crystal, space group, system, theory, remark, result
hydroxylated m-HfO2(-111) with terminal and bridging OH coverages of 2.3 and 2.3 nm⁻², -, "surface Hf atom (bonded to 6 O, and to N of the adsorbate; 1.9 Å below the adsorbate-free surface's top heavy atom) beside intact adsorbed NF3, coverage 0.76 per nm²", PBEsol ΔSCF on r2SCAN+rVV10 geometries, "its lab check passed, but had no case like this; at best metastable, as a reacted form is lower; less sure for a transition metal in a compound", Hf 4f7/2 binding energy shift relative to the substrate peak 0.18 eV
a-Ga2O3, -, "O atom (bonded to 3 Ga; 2.61 Å from the defect) at an O vacancy holding one H (charge -1; as H on metal; the missing O was bonded to 3 Ga; nearest metals Ga at 1.3 Å, Ga at 1.6 Å, Ga at 2.6 Å, Ga at 3.5 Å and Ga at 3.5 Å)", r2SCAN, "such values missed their lab check; a learned potential made the glass; metals trap two of the electrons, and in HSE06 such forms are almost never as stable as charge +1", ¹⁷O QCC (C_Q) 6.40 MHz; quadrupolar asymmetry parameter ηQ 0.39
BiPh3 adsorbed on bare Cu(111), -, "coverage 0.67 per nm², intact", r2SCAN+rVV10, "this method missed its lab check; at best metastable, as a reacted form is lower in r2SCAN+rVV10", "adsorption energy, defined as E(adsorbate/surface) − E(surface) − E(free adsorbate) -1.89 eV"
CO2 adsorbed at the (011) face of PtSi with Si termination (axis convention b < a < c), -, -, RPBE//rev-vdW-DF2, the same calculation in rev-vdW-DF2 missed its lab check, "energy of adsorption (negative = exothermic) -0.01 eV; ΔEf (vs. H2O(g), CH4(g), H2(g)) 2.01 eV"
hexagonal tantalum nitride (TaN), #189, "Cl at an interstitial site (Cl(i)), most stable site, Cl takes a site of N and pushes that atom out, Cl next to 5 Ta and 3 N, host N displaced off the lattice sites", r2SCAN, "rough, from a coarse k-mesh", relaxation volume ΔV_rel 17.1 Å^3
anatase TiO2, I41/amd, "Fe on Ti's site, in its lowest form at each charge", HSE06, the supercell may bias an open shell's anisotropy; not checked against measurements, (0/-1) charge transition level above the VBM at -1.5% hydrostatic volume change 1.187 eV; (0/-1) charge transition level above the VBM at -1% strain under uniaxial stress along [100] 1.156 eV
"Te-substituted 4H-SiC (P63mc, 2.78% of Si atoms replaced, dopant density 1.3×10²¹ cm⁻³)", -, "periodic array of neutral dopants, site beside 4 C (quasi-cubic), at the undoped r2SCAN lattice, site symmetry m, no spin-orbit coupling", HSE06 on r2SCAN geometries, not checked against measurements, calculated host bandgap before doping 3.137 eV
Ge in place of one Rh atom in the top plane of the Rh(111) surface, -, -, rev-vdW-DF2, this method missed its lab check on pure metals, Ge_Rh defect formation energy with chemical potentials from solid Ge and solid Rh -1.62 eV; energy change on moving the impurity to this site from an equivalent site 4.3 Å below the surface -1.08 eV
gas-phase dissociation GaH2(OEt)⁻ → GaH(OEt) + H⁻, -, -, ωB97M-V//ωB97X-D3(BJ), not checked against measurements, dissociation energy (T = 0 K) 2.84 eV
polar orthorhombic (Pca21) HfO2 with Sr on 6.25% of the cation sites and compensating vacancies on 3.12% of the O sites, -, "stress-free, one quasi-random Hf30Sr2O62 cell", PBEsol, not checked against measurements, a lattice parameter 5.254 Å; b lattice parameter 5.023 Å; c 5.093 Å
a-SiO2 with an OH site density of 4.1 sites/nm², -, "RuO4 adsorbed on a full inhibitor layer of acetic acid (bound by AcOH + OH* → C2H3O2* + H2O; 3.4 per nm²), less one molecule per cell,, 1.45 nm² cell, gas at 10 Pa", transition-state theory on rev-vdW-DF2//r2SCAN+rVV10, not checked against measurements; one patch of a glass that a learned potential made; the slab has a lower form; with estimated vibrations, "log10 of the fractional coverage of physisorbed or chemisorbed intact molecules in equilibrium with the gas at 250 °C, not counting reactions -8.7"
gaseous AlH2(NiPr2), -, name: (diisopropylamido)dihydridoaluminium, B2GP-PLYP-D3(BJ)//ωB97X-D3(BJ), -, ionization energy without geometry relaxation 8.12 eV
gas-phase negative ion formation via e⁻ + SiHFClBr → SiHClBr + F⁻, -, -, r2SCAN-D4//ωB97X-D3(BJ), not checked against measurements, 0 K thermochemical limit for the reaction 3.12 eV
silicon (Si), -, "Al–Fe defect pair (Al(Si)–Fe(i)), charge 0, spin 3/2, about Cs symmetry, nucleus: Si with 3 Si at 2.35 to 2.36 Å, 1 Al at 2.49 Å and 1 Fe at 2.68 Å, 2.68 Å from the atom with the most spin", HSE06, the isotropic part lacks core polarization, smallest-magnitude principal value of the ²⁹Si hyperfine tensor -8.21 MHz; intermediate-magnitude principal value of the ²⁹Si hyperfine tensor -8.65 MHz; largest-magnitude principal value of the ²⁹Si hyperfine tensor -13.6 MHz
cubic niobium carbide, -, -, r2SCAN + spin-orbit coupling + Boltzmann transport, the same calculation in r2SCAN missed its lab check; the mean free path is too short for Boltzmann transport to be reliable, "phonon-limited electron mean free path at 295 K, calculated as ρλ divided by the phonon-limited resistivity 2.91 nm; current-weighted electron MFP at 295 K 3.04 nm"
β-silicon nitride, -, "Ge–vacancy defect pair (GeSi–VN), on the N site with 3 Si neighbours at a mean 1.74 Å, net spin 1 μB at charge -2 and 0 μB at charge -3, in a metastable form at charge -3", HISS, such values missed their lab check, "PL FWHM (0 K, hole capture, initial charge -3) 0.58 eV"
gaseous SiH3CH2CHCH2, -, 10 Pa in 100 Pa of N2, unimolecular rate theory on r2SCAN-D4//PBE0-D3(BJ), the same calculation in ωB97M-V missed its lab check on main-group rates; faster routes may be missing, "log₁₀ k_uni,tot (s⁻¹), upper bound for one-step decomposition at T = 100 °C -18.9; log₁₀ k_uni,tot (s⁻¹), upper bound for one-step decomposition at T = 200 °C -11.1; log₁₀ k_uni,tot (s⁻¹), upper bound for one-step decomposition at T = 300 °C -6.1; log₁₀ k_uni,tot (s⁻¹), upper bound for one-step decomposition at T = 400 °C -2.6; temperature giving an upper bound of 0.01 s⁻¹ on the total first-order rate constant for one-step unimolecular decomposition 420 °C"
hexagonal aluminum nitride (AlN), #186, "struck Al lattice atom, wurtzite structure, bonded to 4 N, 192-atom cell at 0 K, kicked along [0.78 0.11 -0.89 -1], 52° from pointing at a bonded neighbour, on a line that passes 1.0 Å from the Al atom 4.2 Å ahead", r2SCAN molecular dynamics, not checked against measurements, Ed (any lasting lattice damage) 41.0 eV; threshold displacement energy for Frenkel pair formation (not necessarily involving the struck atom) 41.0 eV
monoclinic IGZO (InGaZnO4), #10, "interstitial Ga (Ga(i)), Ga and Zn ordered in rows, charge +1, on the In site with 6 O at 2.15 to 2.21 Å, atom: Ga with 4 O at 1.91 to 1.99 Å and 1 In at 2.39 Å, part of the defect", HSE06 ΔSCF on r2SCAN geometries, "such values missed their lab check, which had only other elements; metastable, as the same atoms form a lower defect", "EB(Ga 2p) − EB(Ga 2p, perfect crystal) -0.21 eV"
"amorphous multicomponent oxide with In, Ga and Zn cations in a mole ratio of 1:3:2", -, "O atom (bonded to 1 In and 2 Ga; 3.51 Å from the defect) at interstitial H (charge +1; as a hydroxyl; nearest metals Ga at 2.5 Å, In at 2.6 Å, Zn at 2.7 Å, Ga at 2.9 Å and Ga at 3.3 Å)", HSE06 on r2SCAN geometries, such values missed their lab check; a learned potential made the glass, ¹⁷O QCC (C_Q) 5.79 MHz
orthorhombic Hf3AlN, #63, "r2SCAN structure, axes a < c < b", r2SCAN, -, vF (Fermi-surface average) 4.93 ×10⁵ m/s
"thermal ALD of RhAl on Al/Rh-terminated RhAl(110) from [RhCl(PF3)2]2, then AlH(CH3)2", -, "doses: 10 Pa for 2 s then 100 Pa for 10 s, with 5 s purges", a mean-field microkinetic model on optB88-vdW//rev-vdW-DF2 (worse than guessing on published processes), "this model missed its lab check; growth from the precursor alone may be false; self-limited growth, off the film's composition, with solid C favoured", "net GPC (Al, 100 °C) 0.36 atoms/nm²; net GPC (Rh, 100 °C) 1.4 atoms/nm²; net GPC (Al, 200 °C) 0.61 atoms/nm²; net GPC (Rh, 200 °C) 22 atoms/nm²"
"hydroxylated (001) surface of monoclinic ZrO2, bearing 7.5 bridging OH groups per square nanometre", -, "reaction O-H* + Zr(NEtMe)4 → O-Zr(NEtMe)3* + HNEtMe (first ligand exchange), 1.07 nm² cell", r2SCAN+rVV10, this method missed its lab check on barriers, effective energy barrier including the desorption step (largest climb from any state to any later state) 1.02 eV
"lanthanum and tantalum co-doped tetragonal-phase Hf0.5Zr0.5O2 (P42/nmc), at 3.12% and 3.12% of cation sites, respectively", -, "stress-free, one quasi-random Hf15Zr15LaTaO64 cell", HSE06, the same calculation in r2SCAN+rVV10 missed its lab check; functionals disagree widely, "⟨ε^S⟩, static relative permittivity 62.9; smallest eigenvalue of the static εr tensor at zero strain change 19.3; intermediate principal value of the clamped static dielectric tensor 78.3; largest principal static εr at constant strain 91.1"
the gas-phase dissociative ionization e⁻ + SiH3(OMe) → SiH2(OMe) + H⁺ + 2 e⁻, -, -, r2SCAN-D4//ωB97X-D3(BJ), not checked against measurements, 0 K thermochemical limit for the reaction 17.33 eV
monoclinic InAl7N8, #8, "Mo at an interstitial site (Mo(i)), an ordered alloy, with chemical potentials relative to the elements of -1.07 eV for Mo", r2SCAN with HSE06 band edges, a lower state may be missing; an unsure finite-size correction; not checked against measurements, energy of formation for net charge +6 with the electron chemical potential at the VBM 1.74 eV; energy of formation for net charge +5 with the electron chemical potential at the VBM 0.97 eV; energy of formation for net charge +4 with the electron chemical potential at the VBM 0.88 eV; energy of formation for net charge +3 with the electron chemical potential at the VBM 1.60 eV; energy of formation for net charge +2 with the electron chemical potential at the VBM 3.46 eV; defect formation enthalpy with the Fermi energy at midgap 7.99 eV
hydroxylated α-Al2O3(0001) surface with 15.3 bridging OH groups per nm², -, "band of the O-C stretch of CH3 bonded to O (the lower in wavenumber of 2 such; 2 modes per cell) at the reacting site after the step O-H* + Hf(OMe)4 → O-Hf(OMe)3* + MeOH, 1.4 nm² cell", PBEsol, not checked against measurements; the product may have lower forms, IR intensity per cell with the field normal to the surface 38 km/mol
"Ru–C2H5 bond cleavage in adsorbed Ru(C2H5), giving Ru* + C2H5*, on Ru(10-11)", -, -, RPBE//rev-vdW-DF2, this method puts whole depositions too far uphill, ΔrE for separately adsorbed species 0.46 eV
gas-phase reaction BH3 + NH3 → BH2(NH2) + H2, -, -, transition-state theory on ωB97M-V//PBE0-D3(BJ), not checked against measurements; the barrier from the reactants' complex may be much higher, log10 of the pseudo-first-order rate coefficient (s⁻¹) at 200 °C under 100 Pa of the co-reactant -0.3; log10 of the pseudo-first-order rate coefficient (s⁻¹) at 300 °C under 100 Pa of the co-reactant 0.3; log10 of the pseudo-first-order rate coefficient (s⁻¹) at 400 °C under 100 Pa of the co-reactant 0.8
the reaction CCHC(O)CCHC* → CCHC(C)O* + CHC* on Mo(110), -, -, harmonic transition-state theory on r2SCAN+rVV10//rev-vdW-DF2, the same calculation in rev-vdW-DF2 missed its lab check on barriers, "log10 of the rate constant of the forward reaction in s⁻¹ at 200 °C 6.8; log10 of the rate constant of the forward reaction in s⁻¹ at 300 °C 7.9; log10 of the rate constant of the forward reaction in s⁻¹ at 400 °C 8.7; log10 kb (s⁻¹ per site, unit coverages) at 300 °C 1.4"
CH3C(CH3)N* on Co(0001), -, -, rev-vdW-DF2, this method missed its lab check, "ΔEf (vs. CH4(g), NH3(g), H2(g)) 1.69 eV"
Fe adatom on suspended graphene with a double vacancy in which 4 of the edge carbons are substituted by O, -, -, RPBE on r2SCAN+rVV10 geometries, not checked against measurements; a lower path may be missing; a trap on the path costs more to leave; assumes that the spin changes freely, barrier to cross the sheet from its landing position 0.82 eV